According to DFT (LDA), rhombohedral Zn<sub>3</sub>CdSSe<sub>3</sub> [R3m] (remark: doubtful) has a density of states within about 0.2 eV of the Fermi level of 0.350 states/eV per atom. At the EAM (force field) level, rhombohedral CoAl<sub>4</sub> [R-3m] shows a volume of 15.5 Å³ per atom.